{"formula": "TlZnInCl4", "sg": "P21/m", "xc": "r²SCAN+rVV10", "elastic stiffness constant C44 [GPa]": 5.4, "elastic stiffness constant C55 [GPa]": 7.1, "elastic stiffness constant C66 [GPa]": 1.6, "elastic stiffness constant C15 [GPa]": -4.4, "elastic stiffness constant C25 [GPa]": 0.6, "elastic stiffness constant C35 [GPa]": 3.4}
{"formula": "W2TaSi6", "sg": "C222", "xc": "r2SCAN meta-GGA", "real permittivity ε′ at 633 nm": 24, "imaginary dielectric function ε2(633 nm)": 21}
{"formula": "La2TeO5", "sg": "P2_1/c", "xc": "r2SCAN meta-GGA", "E_hull [meV/atom]": 92, "cohesive energy [eV/atom]": 5.79, "ρ [g/cc]": 6.29, "ΔEf with SOC [eV/atom]": -2.738}
{"formula": "GaLa4Ge2", "sg": "I-42d", "xc": "r2SCAN meta-GGA", "volume per atom [A^3/atom]": 29.6}
{"formula": "Ag2Pd15Ca2", "sg": "R-3m", "xc": "r2SCAN meta-GGA", "average Ca Bader charge [e]": 1.48, "average Pd Bader charge [e]": -0.22, "average Ag Bader charge [e]": 0.14}
{"formula": "PdEu", "sg": "Cmcm", "xc": "r2SCAN meta-GGA", "elastic stiffness constant C11 [GPa]": 76.2, "elastic stiffness constant C12 [GPa]": 34.8, "elastic stiffness constant C13 [GPa]": 46.0, "elastic stiffness constant C22 [GPa]": 85.0, "elastic stiffness constant C23 [GPa]": 46.7, "elastic stiffness constant C33 [GPa]": 80.0}
{"formula": "C7H17Cl3NOTa", "sg": "P-1", "xc": "r²SCAN+rVV10", "mean atoms-in-molecules (AIM) basin volume for N [Å3]": 11.9, "mean atoms-in-molecules (AIM) basin volume for H [Å3]": 7.0, "mean atoms-in-molecules (AIM) basin volume for Ta [Å3]": 10.8, "mean atoms-in-molecules (AIM) basin volume for C [Å3]": 8.9, "mean atoms-in-molecules (AIM) basin volume for O [Å3]": 13.0, "mean atoms-in-molecules (AIM) basin volume for Cl [Å3]": 30.8}
{"formula": "ordered Ge0.5Si0.5S2", "sg": "I-4", "xc": "r2SCAN meta-GGA", "elastic stiffness constant C16 [GPa]": -0.1}
{"formula": "6H-zinc(II) selenide", "xc": "r²SCAN shifted to the HSE06 gap", "theoretical absorption onset energy minus bandgap [eV]": 0.03, "optical absorption edge at 10 μm⁻¹ (direct transitions only) [eV]": 3.79, "589 nm absorption coefficient due to k-conserving transitions [per μm]": 0.00, "ideal solar cell efficiency for a 0.5 μm thick absorber with direct absorption only [%]": 12.8}
{"formula": "Na2B2O4(OH)4·6H2O", "sg": "P-1", "xc": "r²SCAN+rVV10", "elastic stiffness constant C44 [GPa]": 16.3, "elastic stiffness constant C55 [GPa]": 11.0, "elastic stiffness constant C66 [GPa]": 9.1, "elastic stiffness constant C14 [GPa]": -0.8, "elastic stiffness constant C15 [GPa]": -4.9, "elastic stiffness constant C16 [GPa]": -0.4}
{"formula": "AlNb", "sg": "Cmmm", "xc": "r2SCAN meta-GGA", "PDOS(EF) of niobium 4d orbitals per eV per atom of Nb": 0.63, "PDOS(EF) of aluminum 3p orbitals per eV per atom of Al": 0.093}
{"formula": "Ag3Mg4", "sg": "R-3", "xc": "r2SCAN meta-GGA", "intraband plasma frequency [eV]": 7.39, "rms electron group velocity at EF [×10⁵ m/s]": 12.0, "bulk resistivity × electron mean free path [×10⁻¹⁶ Ω m²]": 11.2, "plasma frequency along the direction where it is lowest [eV]": 7.36, "largest principal value of ωp [eV]": 7.40, "product of bulk resistivity and mean free path (ρ0λ) along the optimal axis [×10⁻¹⁶ Ω m²]": 11.1}
{"formula": "RuCoLa", "sg": "Imma", "xc": "r2SCAN meta-GGA", "shortest Co–Ru distance [Å]": 2.63, "shortest La–Ru distance [Å]": 2.84}
{"formula": "Sc8GeAs3Te4", "sg": "R-3m", "xc": "r2SCAN meta-GGA", "real permittivity ε′ at 633 nm": 6.7, "imaginary dielectric function ε2(633 nm)": 11}
{"formula": "Tl3I2Br", "sg": "Immm", "xc": "r²SCAN+rVV10 shifted to the HSE06 gap", "theoretical absorption onset energy minus bandgap [eV]": 0.09, "optical absorption edge at 10 μm⁻¹ (direct transitions only) [eV]": 3.49, "589 nm absorption coefficient due to k-conserving transitions [per μm]": 0.00, "ideal solar cell efficiency for a 0.5 μm thick absorber with direct absorption only [%]": 8.9}
{"formula": "Hg2MgPbF8", "sg": "P2/m", "xc": "r2SCAN meta-GGA", "ΔEf [eV/atom]": -2.34}